Calculated properties

Within r²SCAN, YScGa (space group Pnma) is found to have a number of electrons in occupied 4p states per Ga atom of 2.8 and a Ga 4p-band center vs. EF (occupied states) of -1.42 eV.
C17H8Br2F4O2 (space group P-1) was studied in r2SCAN+rVV10, where its number of electrons in occupied 4p states per Br atom equals 4.9, its occupied Br 4p band center relative to the valence band maximum equals -2.39 eV, its number of electrons in occupied 2p states per F atom equals 5.2 and its occupied F 2p band center relative to the valence band maximum equals -6.15 eV.
Ra2CmOsO6 (space group Fm-3m) was studied in r²SCAN, where its number of electrons in occupied 2p states per O atom equals 5.0 and its occupied O 2p band center relative to the valence band maximum equals -3.45 eV.
Within r²SCAN, Nb12Bi3Sb (space group Pmmm) is found to have a number of electrons in occupied 5s states per Sb atom of 1.3, a Sb 5s-band center vs. EF (occupied states) of -10.65 eV, a number of electrons in occupied 5p states per Sb atom of 3.3 and a Sb 5p-band center vs. EF (occupied states) of -4.24 eV.
Within r2SCAN+rVV10, Ca2HgSb (space group Amm2) is found to have a number of electrons in occupied 5d states per Hg atom of 9.9, a Hg 5d-band center vs. EF (occupied states) of -7.84 eV, a number of electrons in occupied 5s states per Sb atom of 1.8, a Sb 5s-band center vs. EF (occupied states) of -9.51 eV, a number of electrons in occupied 5p states per Sb atom of 4.9 and a Sb 5p-band center vs. EF (occupied states) of -2.39 eV.
TaNbRh2Sn2 (space group Pm) was studied in r²SCAN, where its number of electrons in occupied 5d states per Ta atom equals 3.8, its occupied Ta 5d band center relative to the valence band maximum equals -1.85 eV, its number of electrons in occupied 4d states per Nb atom equals 4.1, its occupied Nb 4d band center relative to the valence band maximum equals -1.76 eV, its number of electrons in occupied 4d states per Rh atom equals 8.3 and its occupied Rh 4d band center relative to the valence band maximum equals -2.81 eV.
Ni9AlGe2 (space group P4/mmm) was studied in r²SCAN, where its number of electrons in occupied 4p states per Ge atom equals 3.0 and its Ge 4p-band center vs. EF (occupied states) equals -4.96 eV.
Within r2SCAN+U, NaUBrCl4 (space group C2/m) is found to have a number of electrons in occupied 6d states per U atom of 2.1, a number of electrons in occupied 5f states per U atom of 2.7, an occupied U 5f band center relative to the valence band maximum of -0.78 eV, a number of electrons in occupied 4p states per Br atom of 5.2, an occupied Br 4p band center relative to the valence band maximum of -2.05 eV and a number of electrons in occupied 3p states per Cl atom of 5.4.
Within r2SCAN+rVV10, C17H18N2O2 (space group P-1) is found to have a number of electrons in occupied 2p states per C atom of 2.8, an occupied C 2p band center relative to the valence band maximum of -5.12 eV, a number of electrons in occupied 1s states per H atom of 0.7, an occupied H 1s band center relative to the valence band maximum of -5.49 eV, a number of electrons in occupied 2p states per O atom of 4.7 and an occupied O 2p band center relative to the valence band maximum of -3.08 eV.
LaCo5Ga7 (space group Imm2) was studied in r²SCAN, where its number of electrons in occupied 5d states per La atom equals 2.6, its La 5d-band center vs. EF (occupied states) equals -3.06 eV, its number of electrons in occupied 4f states per La atom equals 0.2, its La 4f-band center vs. EF (occupied states) equals -1.88 eV, its number of electrons in occupied 3d states per Co atom equals 7.8 and its Co 3d-band center vs. EF (occupied states) equals -2.57 eV.
Mg3Ag2Al (space group P4/mmm) was studied in r²SCAN, where its number of electrons in occupied 4d states per Ag atom equals 9.9, its Ag 4d-band center vs. EF (occupied states) equals -5.49 eV, its number of electrons in occupied 3p states per Al atom equals 3.1 and its Al 3p-band center vs. EF (occupied states) equals -3.04 eV.
Within r²SCAN, BaB5O7F3 (space group Cmc21) is found to have a number of electrons in occupied 5p states per Ba atom of 5.9, an occupied Ba 5p band center relative to the valence band maximum of -9.20 eV, a number of electrons in occupied 2p states per B atom of 1.0, an occupied B 2p band center relative to the valence band maximum of -4.95 eV, a number of electrons in occupied 2p states per O atom of 4.9 and an occupied O 2p band center relative to the valence band maximum of -2.78 eV.
Within r²SCAN, BaGaN (space group Cm) is found to have a number of electrons in occupied 5p states per Ba atom of 6.0, a Ba 5p-band center vs. EF (occupied states) of -13.92 eV, a number of electrons in occupied 4s states per Ga atom of 1.1, a Ga 4s-band center vs. EF (occupied states) of -6.37 eV, a number of electrons in occupied 4p states per Ga atom of 2.5 and a Ga 4p-band center vs. EF (occupied states) of -1.97 eV.
Within r²SCAN, Y3Ag4In2 (space group C2/m) is found to have a number of electrons in occupied 5p states per In atom of 2.7 and an In 5p-band center vs. EF (occupied states) of -2.07 eV.
ScAsO4·H2O (space group P-1) was studied in r²SCAN, where its number of electrons in occupied 4p states per As atom equals 1.1, its occupied As 4p band center relative to the valence band maximum equals -4.37 eV, its number of electrons in occupied 2p states per O atom equals 5.0 and its occupied O 2p band center relative to the valence band maximum equals -2.25 eV.
Within r²SCAN, Zr3Co2IrGa3 (space group P-62m) is found to have a number of electrons in occupied 4d states per Zr atom of 3.1, a Zr 4d-band center vs. EF (occupied states) of -2.29 eV, a number of electrons in occupied 3d states per Co atom of 7.8, a Co 3d-band center vs. EF (occupied states) of -1.97 eV, a number of electrons in occupied 5d states per Ir atom of 8.0 and an Ir 5d-band center vs. EF (occupied states) of -3.00 eV.
Within r²SCAN, Rh2Ir (space group P-3m1) is found to have a number of electrons in occupied 4d states per Rh atom of 8.1, a Rh 4d-band center vs. EF (occupied states) of -3.18 eV, a number of electrons in occupied 5d states per Ir atom of 7.8 and an Ir 5d-band center vs. EF (occupied states) of -3.87 eV.
Zr12AlSn3 (space group P4/mmm) was studied in r²SCAN, where its number of electrons in occupied 5p states per Sn atom equals 3.1 and its Sn 5p-band center vs. EF (occupied states) equals -3.07 eV.
Within r²SCAN, GdSn3 (space group Pm-3m) is found to have a number of electrons in occupied 5d states per Gd atom of 2.3, a Gd 5d-band center vs. EF (occupied states) of -3.06 eV, a number of electrons in occupied 4f states per Gd atom of 7.1, a Gd 4f-band center vs. EF (occupied states) of -5.90 eV, a number of electrons in occupied 5s states per Sn atom of 1.5 and a Sn 5s-band center vs. EF (occupied states) of -7.18 eV.
AcBiOS2 (space group P4/nmm) was studied in r²SCAN, where its number of electrons in occupied 5f states per Ac atom equals 0.4, its occupied Ac 5f band center relative to the valence band maximum equals -1.40 eV, its number of electrons in occupied 2p states per O atom equals 4.6, its occupied O 2p band center relative to the valence band maximum equals -1.43 eV, its number of electrons in occupied 3p states per S atom equals 4.6 and its occupied S 3p band center relative to the valence band maximum equals -1.65 eV.
Within r²SCAN, Ca2Ir2InGa3 (space group Cm) is found to have a number of electrons in occupied 5d states per Ir atom of 8.3, an Ir 5d-band center vs. EF (occupied states) of -2.52 eV, a number of electrons in occupied 5s states per In atom of 1.2, an In 5s-band center vs. EF (occupied states) of -5.72 eV, a number of electrons in occupied 5p states per In atom of 2.2 and an In 5p-band center vs. EF (occupied states) of -2.98 eV.
Within r²SCAN, Ti4Ni3Ru (space group P4/mmm) is found to have a number of electrons in occupied 3d states per Ti atom of 2.9, a Ti 3d-band center vs. EF (occupied states) of -2.36 eV, a number of electrons in occupied 3d states per Ni atom of 8.8, a Ni 3d-band center vs. EF (occupied states) of -2.63 eV, a number of electrons in occupied 4d states per Ru atom of 7.4 and a Ru 4d-band center vs. EF (occupied states) of -3.19 eV.
C26H18F8N4O8 (space group P-1) was studied in r2SCAN+rVV10, where its number of electrons in occupied 2p states per N atom equals 3.2, its occupied N 2p band center relative to the valence band maximum equals -5.85 eV, its number of electrons in occupied 2p states per F atom equals 5.2 and its occupied F 2p band center relative to the valence band maximum equals -5.91 eV.
MnNi5As (space group P4/mmm) was studied in r²SCAN, where its number of electrons in occupied 4p states per As atom equals 3.8 and its As 4p-band center vs. EF (occupied states) equals -5.20 eV.